First-principles data

Crystal	Case	Theory	Remark	Result
amorphous In-Ga oxide (In:Ga = 1:5)	Ga atom (neighbours O at 1.85, 1.90, 1.91, 1.98 and 2.13 Å; nearest metal Ga at 2.91 Å; 5.05 Å from the defect) at an O vacancy holding one H (charge 0; as H on metal; the missing O was bonded to 1 In and 3 Ga; nearest metals Ga at 1.9 Å, Ga at 2.1 Å, In at 2.3 Å, Ga at 2.3 Å and In at 3.5 Å)	LAK on r2SCAN geometries	a learned potential made the glass; it may ionize in a larger cell; this form is never the stable one in HSE06	net s spin on the atom (in its PAW sphere) 0.006 electrons; net p spin on the atom (in its PAW sphere) 0.006 electrons; net d spin on the atom (in its PAW sphere) 0.001 electrons
a-GaZnO (Ga:Zn = 5:1)	Zn atom (neighbours O at 1.90, 1.96, 1.98 and 2.06 Å; nearest metal Zn at 3.00 Å; 2.45 Å from the defect) at an O vacancy holding two H (charge +1; as unbonded H and H on metal; the missing O was bonded to 3 Ga; nearest metals Ga at 1.7 Å, Ga at 2.1 Å, Ga at 2.5 Å, Ga at 3.0 Å and Ga at 3.4 Å)	r2SCAN	a learned potential made the glass; this form is never the stable one in HSE06	net s spin on the atom (in its PAW sphere) -0.004 electrons; net p spin on the atom (in its PAW sphere) -0.003 electrons; net d spin on the atom (in its PAW sphere) 0.005 electrons
non-crystalline In–Ga–Zn oxide with [In]:[Ga]:[Zn] = 3:2:1	O atom (neighbours Zn at 2.01 Å (which has 4 O), In at 2.14 Å (6 O), In at 2.16 Å (5 O), Ga at 2.32 Å (4 O); 2.41 Å from the defect) at an O vacancy (charge +1; the missing O was bonded to 1 In, 1 Ga and 2 Zn; nearest metals Ga at 1.9 Å, Zn at 2.2 Å, Zn at 2.2 Å, In at 2.4 Å and In at 3.5 Å)	LAK on r2SCAN geometries	a learned potential made the glass; it may ionize in a larger cell; this form is never the stable one in HSE06	net s spin on the atom (in its PAW sphere) 0.009 electrons; net p spin on the atom (in its PAW sphere) 0.085 electrons
amorphous In-Ga-Zn oxide (In:Ga:Zn = 1:2:1)	Ga atom (neighbours O at 1.82, 1.83 and 1.90 Å; H at 2.20 Å; nearest metal Zn at 2.74 Å; 1.72 Å from the defect) with the most spin in its sphere at an O vacancy holding one H (charge 0; as H on metal; the missing O was bonded to 1 In, 2 Ga and 1 Zn; nearest metals Ga at 1.7 Å, In at 1.8 Å, Ga at 2.1 Å, Zn at 2.6 Å and Zn at 3.6 Å)	r2SCAN	a learned potential made the glass; this form is never the stable one in HSE06	net s spin on the atom (in its PAW sphere) 0.068 electrons; net p spin on the atom (in its PAW sphere) 0.093 electrons; net d spin on the atom (in its PAW sphere) 0.013 electrons
non-crystalline In–Ga–Zn oxide with [In]:[Ga]:[Zn] = 2:1:3	Ga atom (neighbours O at 1.78, 1.84 and 1.91 Å; nearest metal In at 3.01 Å; 2.72 Å from the defect) with the most spin in its sphere at an O vacancy (charge +1; the missing O was bonded to 2 In, 1 Ga and 1 Zn; nearest metals In at 2.4 Å, In at 2.4 Å, Zn at 2.5 Å, Ga at 2.7 Å and Ga at 3.2 Å)	r2SCAN	a learned potential made the glass; it may ionize in a larger cell; this form is never the stable one in HSE06	net s spin on the atom (in its PAW sphere) 0.044 electrons; net p spin on the atom (in its PAW sphere) 0.059 electrons; net d spin on the atom (in its PAW sphere) 0.017 electrons
non-crystalline In–Ga–Zn oxide with [In]:[Ga]:[Zn] = 2:1:1	In atom (neighbours O at 2.05, 2.05, 2.15, 2.16 and 2.29 Å; nearest metal Zn at 2.98 Å; 5.14 Å from the defect) at an O vacancy (charge +1; the missing O was bonded to 2 In and 1 Ga; nearest metals Ga at 1.8 Å, In at 2.1 Å, In at 2.4 Å, In at 2.8 Å and Ga at 3.4 Å)	r2SCAN	a learned potential made the glass; this form is never the stable one in HSE06	net s spin on the atom (in its PAW sphere) 0.003 electrons; net p spin on the atom (in its PAW sphere) 0.002 electrons; net d spin on the atom (in its PAW sphere) 0.000 electrons
a-GaZnO (Ga:Zn = 1:1)	O atom (neighbours Ga at 1.84 Å (which has 3 O), Ga at 1.87 Å (4 O), Zn at 1.94 Å (3 O); 2.91 Å from the defect) at an O vacancy (charge +1; the missing O was bonded to 2 Ga and 2 Zn; nearest metals Ga at 1.9 Å, Zn at 1.9 Å, Zn at 2.5 Å, Zn at 3.0 Å and Ga at 3.1 Å)	r2SCAN	a learned potential made the glass; this form is never the stable one in HSE06	net s spin on the atom (in its PAW sphere) 0.010 electrons; net p spin on the atom (in its PAW sphere) 0.040 electrons
amorphous Ga-Zn oxide (Ga:Zn = 2:1)	Zn atom (neighbours O at 1.93, 1.95 and 2.04 Å; H at 1.92 Å; nearest metal Zn at 2.95 Å; 1.92 Å from the defect) at an O vacancy holding one H (charge 0; as H on metal; the missing O was bonded to 2 Ga and 1 Zn; nearest metals Zn at 1.9 Å, Ga at 2.0 Å, Ga at 2.5 Å, Ga at 2.7 Å and Ga at 3.2 Å)	r2SCAN	a learned potential made the glass; this form is never the stable one in HSE06	net s spin on the atom (in its PAW sphere) 0.004 electrons; net p spin on the atom (in its PAW sphere) 0.005 electrons; net d spin on the atom (in its PAW sphere) 0.005 electrons